Calculated properties

| Crystal | System | Theory | Remark | Energy of the conduction-band valley at fractional position 0.33 along the Γ→Z line relative to the conduction-band minimum, undoped host [eV] | Δ(E_valley − E_CBM) on doping for the conduction valley at fraction 0.33 from Γ toward Z [eV] |
|---|---|---|---|---|---|
| Si₃Ge in the P-4m2 structure with 0.694% substitution of Si by Ga (2.5×10²⁰ cm⁻³) | ordered alloy host, neutral dopants in a periodic supercell, site with 2 Si and 2 Ge neighbors, lattice fixed at undoped r2SCAN values, C_2v site, without spin-orbit coupling | TASK on r2SCAN geometries | not checked against measurements; another form is close in energy, and other methods may prefer it | 0.254 | -0.004 |
| Si₃Ge in the P-4m2 structure with 1.04% substitution of Si by Pb (3.8×10²⁰ cm⁻³) | ordered alloy host, neutral dopants in a periodic supercell, site with 2 Si and 2 Ge neighbors, lattice fixed at undoped r2SCAN values, C_2v site, without spin-orbit coupling | LAK on r2SCAN geometries | not checked against measurements; another form is close in energy, and other methods may prefer it | 0.156 | -0.003 |